DFT results

Task: estimate the PBEsol on rescaled r²SCAN geometries result for (111) cleavage with Ga replacing Si atoms at the fracture plane in Si (space group Fd-3m) (1.95 Ga atoms/nm² (1 per 4 primitive surface cells), charge-neutral supercell, cleaved between atomic layers 2.36 Å apart) (remark: not checked against measurements).
Answer: change in the rigid work of separation per Ga atom (from the pure crystal's) -0.57 eV, peak traction (in rigid separation, estimated at r2SCAN's peak opening) 20.4 GPa and relative change in the peak traction (from the pure crystal's, estimated at r2SCAN's peak opening) -4.8 %

Q: What does DFT-r2SCAN give for (111) cleavage with Ga replacing Cu atoms at the fracture plane in Cu (space group Fm-3m) (4.52 Ga atoms/nm² (1 per 4 primitive surface cells), charge-neutral supercell, cleaved between atomic layers 2.06 Å apart) (remark: not checked against measurements)?
A: The change in the rigid work of separation per Ga atom (from the pure crystal's) is -0.52 eV, the peak traction (in rigid separation) is 20.2 GPa and the relative change in the peak traction (from the pure crystal's) is -9.4 %.

Q: What does PBEsol on rescaled r²SCAN geometries give for (111) cleavage with Ga replacing Al atoms at the fracture plane in Al (space group Fm-3m) (3.63 Ga atoms/nm² (1 per 4 primitive surface cells), charge-neutral supercell, cleaved between atomic layers 2.30 Å apart) (remark: not checked against measurements)?
A: The change in the rigid work of separation per Ga atom (from the pure crystal's) is -0.20 eV, the peak traction (in rigid separation, estimated at r2SCAN's peak opening) is 11.4 GPa and the relative change in the peak traction (from the pure crystal's, estimated at r2SCAN's peak opening) is -6.4 %.